Simulation summary

gaseous TMDSO, name: 1,1,3,3-tetramethyldisiloxane by r²SCAN-D4//ωB97X-D3(BJ) => IP_ad 9.09 eV
zinc blende silicon carbide, scandium substitutional on silicon by DD-RSH-CAM => nearest-neighbour distance dNN of Sc (neighbour: C), charge 0 2.10 Å, off-center distance of the Sc dopant, charge state 0 0.12 Å, nearest-neighbour distance dNN of Sc (neighbour: C), charge -1 2.10 Å, off-center distance of the Sc dopant, charge state -1 0.01 Å